DFT results

| compound | symmetry | case | theory | remark | result |
|---|---|---|---|---|---|
| initially bare Ru(10-10), after adsorbing 17.4 S per nm² | - | reaction 1/2 S2(g) → S(surface), 0.92 nm² cell | r2SCAN+rVV10 | this method missed its lab check; a rebuilt layer, which a real surface needn't reach; r2SCAN+rVV10's magnetism here may be an artefact | integral reaction energy at this coverage, averaged from zero coverage -2.07 eV; mean reaction energy between 13.1 nm⁻² and this coverage -0.82 eV |
| an extra Mo atom in amorphous Al3O3N | - | charge 0, mean over cells' lowest sites | r²SCAN | a learned potential made the glass | Bader charge on the Mo atom 0.15 e; total spin moment M_tot 3 Bohr magnetons |
| wurtzite aluminium nitride | P63mc | carbon replacing nitrogen neighboring carbon replacing nitrogen, charge -1, spin 1/2, about Cs symmetry, nucleus: C with 4 Al at 1.91 to 1.97 Å, part of the defect and with the most spin | DD-PBE0 on HSE06 geometries | - | ¹³C Fermi contact term a 36.2 MHz; ¹³C anisotropic hyperfine parameter b (A∥ = a + 2b) 36.5 MHz; spin density integrated over the atom's Voronoi cell 0.384 electrons |
| stepped Si(001)-(2×1) with rebonded SB steps, H-terminated except at the reaction site | - | reaction SiCl3* + H* → SiCl2* + HCl(g) (elimination from an adsorbed fragment; the group's Cl leaves with the other site's H, and its Si atom bonds to that site) at two neighbouring rebonded atoms at a step's foot (Si-SiCl3 and Si-H), 4.73 nm² supercell | rev-vdW-DF2//r2SCAN+rVV10 | not checked against measurements | E_rxn to fully separated products 1.88 eV |
| reduction [WO2F(OH)2(H2O)]⁻ + e⁻ → [WOF(OH)4]²⁻ in water | - | - | ωB97M-V/SMD//B3LYP-D4 with no outer waters and a literature proton hydration energy | this method missed its lab check; the method's mean absolute error on like measurements is 0.49 V | E°_red (vs. SHE) -1.15 V |
| monoclinic ZrO2 | P21/c | C on O's site next to Y on Zr's site, charge +2, spin 1/2, on the O site with 3 Zr at a mean 2.09 Å, about C1 symmetry, nucleus: Zr with 6 O at 2.04 to 2.32 Å and 1 C at 2.54 Å, 2.54 Å from the atom with the most spin | HSE | the isotropic part lacks core polarization | ⁹¹Zr anisotropic hyperfine coupling constant b (A∥ = a + 2b) -7.29 MHz |
| amorphous indium gallium zinc oxide with an atomic ratio of In:Ga:Zn = 2:3:1 | - | hydroxyl's O at interstitial H (charge +1) | r2SCAN ΔSCF | a learned potential made the glass; without the cell's charged background, about 0.2 eV higher per unit of positive charge; some sites aren't minima in HSE06; some sites include a lasting rearrangement of the glass | average O 1s chemical shift from the mean oxygen binding energy in the defect-free film (34 sites) 1.38 eV; O 1s core-level binding energy shift relative to the O average in the defect-free film (minimum over 34 sites) 0.88 eV; O 1s binding energy minus its mean over O atoms in the defect-free film, highest of 34 sites 2.17 eV; average O 1s binding energy shift of the 4 O atoms coordinated by 2 Ga, with respect to the O average in the defect-free film 1.65 eV; O 1s core-level shift (CLS) from the mean O 1s binding energy of the defect-free film, averaged over the 3 sites with 2 In and 1 Zn nearest neighbours 1.22 eV; average O 1s binding energy shift of the 6 O atoms coordinated by 3 In, with respect to the O average in the defect-free film 1.32 eV |
| SiH2Cl2(ads) → SiHCl2(ads) + H(ads) on Si-terminated NbSi2(10-12), N(CH3)2-precovered at 3.9 nm⁻² | - | supercell area of 1.53 nm² | RPBE//rev-vdW-DF2 | not checked against measurements; an adsorbed state may be short-lived; it may split as it lands; the surface itself rearranges; the layer rearranges into a higher form than its reference, and a lower one may exist | reaction energy E_rxn, non-interacting separate adsorbates 0.93 eV |
| monoclinic hafnium dioxide | P21/c | niobium replacing hafnium neighboring an interstitial hydrogen atom, overall spin moment 0 μB when the defect charge is +2, 1 μB when it is +1, metastable arrangement when it is +1 | HISS | the pair isn't bound at some charges; the host also self-traps holes; such values missed their lab check | Eem^vert (h⁺ capture, initial q = +1) 2.94 eV; E_abs for hole photoemission to the valence band from q = +2 (vertical) 4.95 eV |
| the aqueous oxidation of the Si-Si bond of SiH2(OH)-SiH3 (a cluster model of silicon) by H2SO5 | - | 3 further explicit waters, etchant at 1 mol/L, its parts already together, multistep oxidation | PBE0-D3(BJ)/SMD//B3LYP-D4 | this method missed its lab check | effective activation Gibbs energy at 25 °C (maximum rise above the lowest preceding minimum, reactants included) 71.8 kJ mol⁻¹; decadic logarithm of the Eyring–Polanyi rate per bond in s⁻¹ at 25 °C with the pre-formed etchant complex at 1 mol dm⁻³ 0.2 |
| Ti(N(CH3)2)2Cp adsorbed on Si/Ti-terminated C54-TiSi2(131) (axes a < b < c) | - | - | rev-vdW-DF2 | - | shortest Ti-Si distance (adsorbate Ti, surface Si) 2.68 Å; shortest Ti(adsorbate)–Ti(surface) bond length 3.19 Å; shortest N-Ti distance (adsorbate N, surface Ti) 2.08 Å; shortest C-Ti distance (adsorbate C, surface Ti) 2.48 Å; shortest H-Ti distance (adsorbate H, surface Ti) 2.14 Å; longest Ti-N bond length in the adsorbate 2.30 Å |
| cubic indium sesquioxide | - | indium–oxygen divacancy, In site type: 6 × O at mean 2.19 Å, spin polarization 1 μB at q = 0 and 0 μB at q = -1 | HSE | one charge is never the lowest (negative U); the host also self-traps holes; from an extrapolated curve; such barriers missed their lab check, and real ones can be far lower | hole capture barrier Eb (classical, CCD, initial charge state q = -1) 0.08 eV |
| reaction 2 Ni(CH2CHCH2)Cp(g) + 7 Al(C2H5)3(g) → Ni2Al3(s) + 2 Al(CH2CHCH2)(C2H5)2(g) + 2 AlCp(g) + 17 C2H4(g) + 17/2 H2(g) | - | - | ωB97M(2) with measured sublimation enthalpies and rev-vdW-DF2's formation energy of the solid | the same calculation in ωB97M-V missed its lab check | heat of reaction at 298 K (ΔH) 13.94 eV |
| the reaction Si3H8* → SiH3SiHSiH3* + H* on Si-terminated MnP-type RhSi(011) (axes b < a < c) precovered with 4.4 PF3 per nm² | - | 1.58 nm² cell | r2SCAN+rVV10//rev-vdW-DF2 | the same calculation in rev-vdW-DF2 missed its lab check on clean surfaces' barriers; the clean surface was searched harder than the layer; it binds differently on the clean surface | ΔEa,app (covered − clean), with gas-phase reference states 0.22 eV |
| protonolysis reaction SnCl3F(g) + HF(g) → SnCl2F2(g) + HCl(g) | - | - | transition-state theory with Eckart tunneling on ωB97M-V//ωB97X-D3(BJ) | this method missed its lab check on rates | log₁₀ reaction probability per collision (100 °C, high-pressure limit) -11.7; log₁₀ reaction probability per collision (200 °C, high-pressure limit) -10.1; log₁₀ reaction probability per collision (300 °C, high-pressure limit) -9.0; log₁₀ reaction probability per collision (400 °C, high-pressure limit) -8.3 |
| a-InGaO (In:Ga = 1:1) | - | Ga atom (bonded to 4 O; to 5 O without the defect; 2.36 Å from the defect) at an O vacancy (charge 0; the missing O was bonded to 2 In and 2 Ga; nearest metals In at 2.0 Å, Ga at 2.0 Å, Ga at 2.4 Å, In at 2.9 Å and In at 3.4 Å) | HSE06 on r2SCAN geometries | such values missed their lab check; a learned potential made the glass; the sign means little, as η is near 1 | C_Q(⁷¹Ga) 13.3 MHz |